| crystal | symmetry | theory | remark | mixing enthalpy with respect to Cmcm BaYAgS2Se and Cmcm BaYAgS2Te [meV atom⁻¹] |
|---|---|---|---|---|
| ordered BaYAgS2Te0.5Se0.5 | Amm2, orthorhombic | HSE | doubtful: it includes the strain energy of another functional's geometry | 6.777 |